DFT results

monoclinic HfO2 (#14), Br_O center, charge 0, spin 1/2, on the O site with 3 Hf at a mean 2.08 Å, about C1 symmetry, nucleus: O with 4 Hf at 2.08 to 2.29 Å, 2.08 Å from the atom with the most spin; DD-PBE0 on HSE06 geometries; a_iso(¹⁷O) 0.68 MHz; anisotropic ¹⁷O hyperfine coupling constant b (A∥ = a + 2b) -7.05 MHz; ¹⁷O NQCC -0.50 MHz; site spin magnetisation (Voronoi-cell integration) 0.079 electrons
AlN, Ti_Al–Ge_Al center, charge +1, spin 1/2, about Cs symmetry, nucleus: Al with 4 N at 1.87 to 1.90 Å, 2.97 Å from the atom with the most spin, mean of 2 alike; r2SCAN on HSE06 geometries; e²qQ/h of ²⁷Al 3.46 MHz; site spin magnetisation (Voronoi-cell integration) 0.003 electrons
α-cristobalite SiO2(101) with 4.9 NH2 per nm², etch step (*O)SiF3 + H2O(g) → *OH + SiF3(OH)(g) (H2O breaking the last Si-O back bond; once the site has reacted with 2 HF), 1.63 nm² cell; r2SCAN+rVV10 (remark: the surface is metastable, as it has a lower form); vacuum-referenced energy of the slab's highest occupied state after reaction and desorption of any volatile product -6.01 eV; E_LUMO − E_vac of the slab (after the step, any gaseous product desorbed) -0.55 eV; outward surface dipole change per cell from before to after the step, with any gas-phase product removed 0.24 e Å
amorphous gallium zinc oxide with an atomic Ga:Zn ratio of 5:1, Ga atom (neighbours O at 1.92, 1.96, 1.99 and 2.06 Å; H at 1.60 Å; nearest metal Ga at 2.87 Å; 1.6 Å from the defect) at interstitial H (charge -1; as H on metal; nearest metals Ga at 1.6 Å, Zn at 2.0 Å, Ga at 3.1 Å, Zn at 3.1 Å and Zn at 3.2 Å); r2SCAN ΔSCF (remark: not checked against measurements; a learned potential made the glass; usually not the lowest form at this charge; includes a lasting rearrangement of the glass; without the cell's charged background, about 0.2 eV higher per unit of positive charge); Ga 2p core-level shift (CLS) from the mean Ga binding energy in the pristine film -0.31 eV
In-Ga-Zn oxide (amorphous, 2:1:3 metal atomic ratio), O atom (bonded to 4 Zn; 3.45 Å from the defect) at an O vacancy (charge +2; the missing O was bonded to 2 In and 2 Zn; nearest metals In at 2.3 Å, In at 2.6 Å, Zn at 2.7 Å, Zn at 3.0 Å and Zn at 3.1 Å); LAK on r2SCAN geometries (remark: such values missed their lab check; a learned potential made the glass); ¹⁷O C_Q 2.34 MHz
alpha-Al2O3, Ge_Al–C_Al center, charge 0, C3 symmetry, local vibrational mode: the only one; HSE06 at r2SCAN's lattice (remark: its lab check passed, but had no case like this); harmonic vibrational frequency 1009 cm-1
In-Ga-Zn oxide (amorphous, 3:2:1 metal atomic ratio), In atom (bonded to 6 O; 3.37 Å from the defect) at an O vacancy with one H 2.0 Å away (charge -1; as H on metal; the missing O was bonded to 3 In and 1 Ga; the metals nearest to the vacant site are Ga at 1.8 Å, In at 1.8 Å, In at 2.2 Å, In at 2.4 Å and Ga at 3.8 Å); HSE06 on r2SCAN geometries (remark: such values missed their lab check, which had only other elements; a learned potential made the glass; it may ionize in a larger cell; metals trap two of the electrons, and in HSE06 such forms are almost never as stable as charge +1; the sign means little, as η is near 1); ¹¹⁵In C_Q -143 MHz
reaction Ru(PhEt)(chd)* → Ru(cyclo[C(CHCH3)CHCHCHCHCH])(chd)* + H* on Ru(0001) precovered with 7.5 CO per nm², 1.59 nm² cell, PhEt: ethylbenzene, chd: 1,3-cyclohexadiene; harmonic transition-state theory on RPBE//rev-vdW-DF2 (remark: the barrier may be too high, as the path starts above the reactants' lowest state; may be too fast, as any rise to the separated fragments isn't counted; the reactant is unbound in this method, so this means little); log10 of the rate constant of the forward reaction in s⁻¹ at 200 °C 4.8; log10 of the rate constant of the forward reaction in s⁻¹ at 300 °C 6.3; log10 of the rate constant of the forward reaction in s⁻¹ at 400 °C 7.4
hydrogen-terminated silicon (100)-(2×1) with singly capped dimer atoms, modified by adding 2.5 × 10¹⁴ cm⁻² of HF, recoil ejection of H from the surface, kick along the outward normal to the H atom, which has 1 H-Si bond to the surface and lies 0.31 Å below the highest atom, 1.18 nm² cell at 0 K, one trajectory after a recoil of 3.707 eV; r2SCAN molecular dynamics; atomic-sphere magnetic moment of the H at t = 2.14 fs 0.00 Bohr magnetons; atomic-sphere magnetic moment of the H at t = 4.96 fs 0.00 Bohr magnetons; atomic-sphere magnetic moment of the H at t = 9.24 fs 0.32 Bohr magnetons; atomic-sphere magnetic moment of the H at t = 15.34 fs 0.36 Bohr magnetons
hydrogen-terminated Ge(001)-2×1 surface, neutral In atom on Ge's site, 1.28 nm² cell; r2SCAN+rVV10; mean bond distance from In in the top atomic layer to neighbouring host atoms 2.67 Å; average indium–host bond length (indium in the second atomic layer) 2.61 Å; mean indium–host bond length in the third atomic layer between the dimer rows 2.59 Å; average length of the In–host bonds in the third atomic layer, directly beneath a dimer row 2.58 Å; mean In–host bond distance at a fourth-layer site between the dimer rows 2.58 Å; average In bond length to host neighbours, layer 4 (under a dimer row) 2.54 Å
monoclinic ZrO2 (P21/c), Tc on Zr's site, net spin 0 μB at charge +3 and 1 μB at charge +2; DD-r2SCAN; generalized coordinate change ΔQ, charge states +3/+2 1.93 amu^½ Å; ΔR_max between charge states +3 and +2 0.16 Å
diamond(111), with one H on each top C atom, ordered monolayer of the alkene C20H40 (C-H* + R-CH=CH2 → C-CH2CH2R*, R = octadecyl), 5.21 molecules per nm², 2 per cell; r2SCAN+rVV10 on rev-vdW-DF2 geometries (remark: not checked against measurements); energy of reaction per attached molecule starting from the unfunctionalised substrate and the gas (negative if downhill) -1.91 eV